DFT results

PET-OMAD-S (machine-learned potential) predicts that CSi9 [No. 160] (remark: without LO-TO splitting) has a top zone-centre optical mode of 731 cm⁻¹.
LDA predicts that ordered Ti0.5Hf0.5Ge [No. 65] (at 5 gigapascals) has an electronic density of states near the Fermi level (within about 0.2 eV) of 0.475 states/eV per atom.